Computed values

## GaN, Ga antisite on the N site, charge 0, spin 1, about C3v symmetry, nucleus: Ga with 4 N at 1.95 to 1.96 Å, 3.73 Å from the atom with the most spin, mean of 3 alike
DD-PBE0 on HSE06 geometries results
remark: the isotropic part lacks core polarization
⁶⁹Ga isotropic hyperfine coupling: -9.81 MHz
Ga-69 dipolar hyperfine constant A_dip (A∥ = A_iso + 2A_dip): 0.24 MHz

## beta-Ga2O3, N incorporated on the O sublattice neighboring F incorporated on the O sublattice, charge +1, spin 1/2, on the O site with 3 Ga at a mean 1.91 Å and the O site with 3 Ga at a mean 1.87 Å, about C1 symmetry, nucleus: Ga with 3 O at 1.83 to 1.86 Å and 1 N at 1.90 Å, 1.9 Å from the atom with the most spin
r²SCAN on HSE06 geometries results
remark: the isotropic part lacks core polarization; in a test radical the isotropic part was over 25% off the all-electron value
⁶⁹Ga isotropic hyperfine coupling: -125 MHz
Ga-69 dipolar hyperfine constant A_dip (A∥ = A_iso + 2A_dip): 2.94 MHz

## GaP, P interstitial, charge 0, spin 1/2, about Cs symmetry, nucleus: Ga with 4 P at 2.24 to 2.40 Å, 2.24 Å from the atom with the most spin
DD-PBE0 on HSE06 geometries results
remark: the isotropic part lacks core polarization
⁶⁹Ga isotropic hyperfine coupling: -45.5 MHz
Ga-69 dipolar hyperfine constant A_dip (A∥ = A_iso + 2A_dip): -2.82 MHz

## GaInO4Zn (P2/m, No. 10), N interstitial defect, Ga and Zn ordered in rows, charge +1, spin 1, about Cs symmetry, nucleus: Ga with 5 O at 1.87 to 2.11 Å, 2.59 Å from the atom with the most spin
PBEsol on HSE06 geometries results
remark: this charge is never the stable one; the isotropic part lacks core polarization
⁶⁹Ga isotropic hyperfine coupling: 28.3 MHz
Ga-69 dipolar hyperfine constant A_dip (A∥ = A_iso + 2A_dip): 2.64 MHz

## AsGa, As-site vacancy, charge +2, spin 1/2, about C3v symmetry, nucleus: Ga with 4 As at 2.45 to 2.48 Å, 3.82 Å from the atom with the most spin, mean of 3 alike
PBEsol on HSE06 geometries results
remark: this charge is never the stable one; the isotropic part lacks core polarization
⁶⁹Ga isotropic hyperfine coupling: 15.3 MHz
Ga-69 dipolar hyperfine constant A_dip (A∥ = A_iso + 2A_dip): 1.58 MHz